Q: What does r2SCAN meta-GGA give for interstitial H (charge 0; with a neutral H atom or a hole on O) in amorphous InGaZnO4 of low density (4.75 g/cm³) (remark: not checked against measurements; a learned potential made the glass; such forms are almost never the stable ones; some sites aren't minima in HSE06; most sites ionize in HSE06)?
A: The total In, Ga and H hyperfine broadening of the ESR signal (1σ), average of 7 sites is 32.1 mT, the second-moment width √M_2 of the whole EPR spectrum from In, Ga and H hyperfine couplings (lowest of 7 sites) is 14.3 mT, the rms width of the whole ESR spectrum from In, Ga and H hyperfine splittings (largest of 7 sites) is 96.0 mT and the 1σ spread over 7 sites in the rms width of the full EPR spectrum due to In, Ga and H hyperfine splittings is 29.3 mT.